PET-OMat-S (machine-learned potential) run on Ca3Li2P4Zn2 [#164] finished: average volume per atom = 19.3 A^3/atom
DFT-LDA run on MoNi3Ru3Ti [#99] finished: average volume per atom = 12.4 A^3/atom
SevenNet-0 (machine-learned potential) run on Ti3GeO8 [Pmmm] finished: average volume per atom = 10.5 A^3/atom
DFT (PBEsol) run on magnesium nitride chloride [#194] finished: average volume per atom = 13.8 A^3/atom
SCAN run on C2HfNTi2 [#156] finished: average volume per atom = 10.6 A^3/atom
optB88-vdW run on LaPt2Y [#38] finished: average volume per atom = 24.1 A^3/atom
HSE12s run on PbSiSnSr2 [#6], +2.4% (010) biaxial strain finished: average volume per atom = 32.8 A^3/atom
r2SCAN meta-GGA run on Ag2At6HgLi3 [#157] finished: average volume per atom = 39.6 A^3/atom